With DFT (PBEsol), we obtain for a (100) surface slab of hafnium iridium silicide (Hf₂IrSi₂) (about 8 Å thick (on the ordered crystal's own axes)) an a-axis length of 5.265 Å, a b of 8.098 Å, a ⟨d_NN⟩ of 2.528 Å and an out-of-plane distance between the outermost atoms of 5.942 Å.
With DFT (PBEsol), we obtain for the (11-20) surface of InAl3P2Sb2 in P3m1 (6.3 Å film) an ionization potential (IP) of 5.1 eV.
With DFT (PBEsol), we obtain for the (110) surface plane of lithium gallium oxide (LiGaO₂) in I4̄2d (6.3 Å film) a specific surface energy of 1.3 J/m².
With r2SCAN+SOC, we obtain for zinc lead selenide (Zn₃PbSe₄) in Pm3̄m (remark: doubtful: the cell and its end members may not have kept one structure) an energy relative to the composition-weighted average of PbSe and ZnSe in their Fm3̄m forms of 137.1 meV per atom.
With HSE06 hybrid DFT, we obtain for a neutral boron interstitial defect in Ir₇In intermetallic in Fm3̄m (32-atom cell) an average DOS within approximately ±0.4 eV of the Fermi level of 0.550 states/eV per atom.
With r2SCAN+D3(BJ), we obtain for Ta₂W₃S₈Se₂ in Cm an a-axis length of 12.57 Å, a b of 3.256 Å, a lattice parameter c of 14.53 Å, a density ρ of 7.721 g/cm3, a ⟨d_NN⟩ of 2.435 Å and a β angle of the conventional unit cell of 106.2 degrees.
With rMS-RPBEl, we obtain for substitutional oxygen on the nitrogen site (next to 3 Mo and 3 W) in tantalum tungsten molybdenum nitride (TaW₂MoN₄) in P6̄m2 (1 in 16) an average DOS within approximately ±0.4 eV of the Fermi level of 0.336 states/eV per atom.
With DFT (PBEsol), we obtain for the (010) surface of Ca2Mn2P2N in C2/m (5.5 Å film) an average DOS within approximately ±0.2 eV of the Fermi level of 0.540 states/eV per atom, a spin polarisation in the vicinity of the Fermi level of 4.44 % and a max. atomic spin moment m_s of 1.398 μB.
Calculations on the (010) surface of ZnGePAs in Cc (15.7 Å film) with DFT-LDA (remark: doubtful: it includes the strain energy of another functional's geometry) yield a specific surface energy of 0.9 J/m².
With DFT (PBEsol), we obtain for substitutional arsenic on the zinc site in wolframite-type ZnWO₄ (1 in 4) a total spin magnetic moment of the cell of 1 μB and a max. atomic spin moment m_s of 0.194 μB.
Calculations on a neutral boron interstitial defect in Hf₄NO in P1̄ (36-atom cell, from the pure elements) with HSE06 hybrid DFT (remark: doubtful: it includes the strain energy of another functional's geometry) yield an E_f of -0.3 eV.
With HSE06 hybrid DFT, we obtain for the neutral titanium vacancy in potassium titanium sulfide (KTiS₂) in R3m (28-atom cell, from the pure elements) (remark: doubtful: it includes the strain energy of another functional's geometry) an E_f of 2.2 eV.
With DFT (PBEsol), we obtain for the (11-20) surface of UPt in R-3m (4.3 Å film) (remark: doubtful) an average DOS within approximately ±0.2 eV of the Fermi level of 2.130 states/eV per atom and a max. atomic spin moment m_s of 1.966 μB.
With r2SCAN+rVV10, we obtain for a (010) surface slab of titanium silicide (TiSi) (about 8 Å thick) an electron work function of 3.6 eV.
Calculations on a neutral Hf vacancy in HfTiSe3Te in Pm (24-atom cell, from the pure elements) with HSE06+D3(BJ) (remark: doubtful: it includes the strain energy of another functional's geometry) yield an E_f of 6.8 eV.
With DFT (PBEsol), we obtain for the (110) surface plane of CuInSn₂ intermetallic in P4/mmm (4.5 Å film) a specific surface energy of 0.5 J/m².